When monoclinic (P21/c) HfO2 with Tb on 18.8% of the cation sites and compensating vacancies on 4.69% of the O sites (stress-free, one quasi-random Hf26Tb6O61 cell) is calculated with DFT-PBEsol, the mean static permittivity (at fixed strain) is 17.7, the lowest principal static permittivity (at fixed strain) is 15.7, the middle principal static permittivity (at fixed strain) is 18.2 and the highest principal static permittivity (at fixed strain) is 19.3. When the Pd_Hf defect in monoclinic hafnium oxide (P2₁/c) (charge -1, spin 1/2, about C1 symmetry, nucleus: O with 1 Pd at 1.97 Å and 2 Hf at 2.02 to 2.11 Å, 1.97 Å from the atom with the most spin) is calculated with hybrid DFT (HSE06), the net p spin on the atom (in its PAW sphere) is 0.017 electrons. We ran harmonic transition-state theory on r2SCAN+rVV10//rev-vdW-DF2 on the reaction CH3OH* → CH3* + OH* on Mo(321) precovered with 1.2 PhEt per nm² (1.67 nm² cell, PhEt: ethylbenzene) (remark: the same calculation in rev-vdW-DF2 missed its lab check on clean surfaces' barriers) and found that its log10 of the forward rate constant in s⁻¹ (200 °C) is 5.3, its log10 of the forward rate constant in s⁻¹ (300 °C) is 6.6, its log10 of the forward rate constant in s⁻¹ (400 °C) is 7.5 and its log10 of the backward rate constant in s⁻¹ (300 °C, per site at unit coverages) is -17.6. When the entrance-channel complex of the gas-phase Hf(CH₃O)₂Cl₂ + CH₃OH → Hf(CH₃O)₃Cl + HCl protolysis (singlet) is calculated with PBE0-D3(BJ)//ωB97X-D3(BJ) (remark: not checked against measurements), the enthalpy at 298 K relative to the separated reactants is -64.8 kJ/mol. When the Gaᵢ-Mg_Ga associate in monoclinic gallium oxide (charge +1, spin 1/2, on the Ga site with 6 O at a mean 2.00 Å, about C1 symmetry, nucleus: O with 4 Ga at 1.91 to 2.19 Å, 2.92 Å from the atom with the most spin) is calculated with r2SCAN on HSE06 geometries (remark: this charge is never the stable one; in a test radical the isotropic part was over 25% off the all-electron value), the isotropic ¹⁷O hyperfine coupling a is -79.0 MHz and the axial ¹⁷O hyperfine coupling b (A∥ = a + 2b) is -9.39 MHz. We ran r2SCAN+rVV10//rev-vdW-DF2 on the reaction Ru(CH3)Cp(CO)2* → Ru(CH3)Cp(CO)* + CO* on Ru(0001) precovered with 6.3 CH3 per nm² (1.59 nm² cell) (remark: the same calculation in rev-vdW-DF2 missed its lab check on clean surfaces' barriers; the layer rearranges into a higher form than its reference, and a lower one may exist; the search may have missed a lower arrangement of the layer) and found that its activation barrier from the adsorbed reactant is 0.33 eV and its energy of the transition state less that on the clean surface, both relative to the gas is 1.84 eV. We ran DFT (r2SCAN) on antisite defect As_Ga in the As-type core of the 90° Lomer dislocation in gallium arsenide (GaAs) (F-43m) (Burgers vector 1/2⟨110⟩, line along ⟨110⟩, glide plane (001), core structure: 5/7 ring, one defect per 16.0 Å of line) (remark: this method missed its lab check in Si; the clean dislocation would itself be charged; the crystal between the cell's cores is strongly sheared) and found that its binding energy to the dislocation (positive if they attract, Fermi level 47% of the way up the gap, charge 0 at the core and +1 in the bulk) is 0.90 eV. We ran r2SCAN+rVV10 on an individual P atom on the (100) surface of Ir (remark: not checked against measurements) and found that its adsorption energy from the free atom (negative if bound) is -6.724 eV.